Calculated properties

* Ni<sub>4</sub>PtHf (space group F-43m), Au<sub>Pt</sub>, 1 of 4 replaced: PBEsol+SOC density of states within about 0.4 eV of the Fermi level 1.073 states/eV per atom
* Ru<sub>6</sub>WTa (space group P4/mmm), neutral B<sub>i</sub>, 32 atoms/cell: DFT (LDA) density of states within about 0.4 eV of the Fermi level 0.907 states/eV per atom
* Ti5Ge2Sb (space group I4/mcm), neutral Ti interstitial, 32-atom cell: r2SCAN+D3(BJ)-ATM density of states within about 0.4 eV of the Fermi level 0.834 states/eV per atom
* Fe9PtNi2 (space group P4/mmm): optB88-vdW density of states within about 0.4 eV of the Fermi level 1.107 states/eV per atom, spin polarisation near the Fermi level -42.44 %, largest spin moment on one atom 2.630 μB
* GaPt<sub>3</sub>O<sub>8</sub> (space group R-3m): HSE06+D3(BJ) density of states within about 0.4 eV of the Fermi level 0.461 states/eV per atom
* Co<sub>3</sub>Ir<sub>3</sub>MoW (space group P-6m2), neutral V<sub>Co</sub>, 24 atoms/cell: DFT-r2SCAN density of states within about 0.4 eV of the Fermi level 0.590 states/eV per atom, spin polarisation near the Fermi level -12.18 %, largest spin moment on one atom 1.620 μB
* TaS<sub>2</sub> (space group R-3m), Sb<sub>Ta</sub>, 1 of 8 replaced: HSE06+D3(BJ) density of states within about 0.4 eV of the Fermi level 0.325 states/eV per atom
* SnZn<sub>2</sub>AuSr (space group I4mm): rev-vdW-DF2 density of states within about 0.4 eV of the Fermi level 0.378 states/eV per atom
* NiIrNbMg (space group F-43m), Ru<sub>Ir</sub>, 1 of 8 replaced: MS-B86bl density of states within about 0.4 eV of the Fermi level 0.825 states/eV per atom
* Ti<sub>5</sub>Ge<sub>2</sub>Si (space group Fmmm), neutral Ti<sub>Ge</sub>, 32 atoms/cell: DFT (LDA) density of states within about 0.4 eV of the Fermi level 1.020 states/eV per atom
* Hf<sub>2</sub>Si (space group I4/mcm), Cr<sub>Hf</sub>, 1 of 16 replaced: BLYP density of states within about 0.4 eV of the Fermi level 0.506 states/eV per atom
* Ni<sub>6</sub>YGe<sub>6</sub> (space group P-31m), neutral V<sub>Ge</sub> (site 1 of 3), 39 atoms/cell: DFT-PBEsol density of states within about 0.4 eV of the Fermi level 0.591 states/eV per atom
* Rh4Zn2SnSi (space group P4/mmm), neutral Rh vacancy, 32-atom cell: r2SCAN+SOC density of states within about 0.4 eV of the Fermi level 0.316 states/eV per atom
* AgSO<sub>4</sub> (space group P-1), neutral O<sub>i</sub>, 36 atoms/cell: MVS density of states within about 0.4 eV of the Fermi level 0.307 states/eV per atom
* ReSrBa<sub>2</sub>O<sub>6</sub> (space group C2/m), neutral Cu<sub>i</sub>, 30 atoms/cell: DFT-PBEsol (remark: doubtful: two programs disagree under PBEsol) density of states within about 0.4 eV of the Fermi level 0.415 states/eV per atom, net spin moment of the cell 0.547 μB, largest spin moment on one atom 0.568 μB
* ZnY<sub>3</sub> (space group P4/mmm), neutral O<sub>i</sub>, 32 atoms/cell: DFT-PBEsol density of states within about 0.4 eV of the Fermi level 1.168 states/eV per atom
* Fe6PtNi5 (space group Cmmm), neutral Fe vacancy (next to 4 Fe, 6 Ni and 2 Pt), 36-atom cell: optPBE-vdW density of states within about 0.4 eV of the Fermi level 0.877 states/eV per atom, spin polarisation near the Fermi level -42.67 %, net spin moment of the cell 55.85 μB, largest spin moment on one atom 2.758 μB
* SrLaSi3 (space group Cmcm), neutral La-on-Sr antisite, 30-atom cell: OFR2 density of states within about 0.4 eV of the Fermi level 0.559 states/eV per atom
* Zn<sub>2</sub>Ca<sub>3</sub>As<sub>4</sub> (space group C2/m): DFT-r2SCAN density of states within about 0.4 eV of the Fermi level 0.113 states/eV per atom
* AlRu<sub>4</sub>Sc<sub>2</sub>Mg (space group P4/mmm): r2SCAN+D3(BJ)-ATM density of states within about 0.4 eV of the Fermi level 0.923 states/eV per atom
* Pt<sub>4</sub>Y<sub>3</sub>Ge<sub>4</sub> (space group C2/m): DFT-r2SCAN density of states within about 0.4 eV of the Fermi level 0.364 states/eV per atom
* TaLa<sub>6</sub>O<sub>12</sub> (space group R-3): HSEsol density of states within about 0.4 eV of the Fermi level 0.717 states/eV per atom
* TaMo15Ga8C8 (space group P3m1): r2SCAN-L density of states within about 0.4 eV of the Fermi level 0.590 states/eV per atom
* GaAg<sub>2</sub>GeTe<sub>4</sub> (space group I-4), neutral V<sub>Ga</sub>, 32 atoms/cell: DFT-r2SCAN density of states within about 0.4 eV of the Fermi level 0.276 states/eV per atom
* CoTi (space group Pnma): DFT-HSE06 density of states within about 0.4 eV of the Fermi level 0.606 states/eV per atom
* Al<sub>7</sub>Ni<sub>5</sub>Rh<sub>2</sub> (space group P2/m), neutral V<sub>Al</sub> (site 2 of 4), 28 atoms/cell: DFT-r2SCAN density of states within about 0.4 eV of the Fermi level 0.456 states/eV per atom
* ZnAgZr<sub>6</sub> (space group Pm-3): DFT-PBEsol density of states within about 0.4 eV of the Fermi level 1.036 states/eV per atom
* CuPt (space group Pmc2<sub>1</sub>): r2SCAN+SOC density of states within about 0.4 eV of the Fermi level 0.671 states/eV per atom
* Zr<sub>3</sub>Y<sub>5</sub>N<sub>8</sub> (space group R-3m), neutral V<sub>N</sub> (next to 4 Y and 2 Zr), 32 atoms/cell: HISS density of states within about 0.4 eV of the Fermi level 0.200 states/eV per atom
* Mo<sub>2</sub>VS<sub>4</sub> (space group P-1), Cr<sub>V</sub>, 1 of 4 replaced: DFT-PBEsol (remark: doubtful: the cells may differ in a second way, such as a distortion that only some of them made, so their differences needn't come from the stated change) density of states within about 0.4 eV of the Fermi level 0.491 states/eV per atom
* Y4Ir3Au (space group P4/mmm), Ta substituting for Y (13-fold site), 25% Ta: WC density of states within about 0.4 eV of the Fermi level 0.643 states/eV per atom
* Sn<sub>2</sub>Cu<sub>3</sub>Ni<sub>6</sub>Sb (space group P-3m1), Pd<sub>Ni</sub> (next to 4 Cu, 1 Sb and 3 Sn), 1 of 24 replaced: DFT-PBEsol density of states within about 0.4 eV of the Fermi level 0.537 states/eV per atom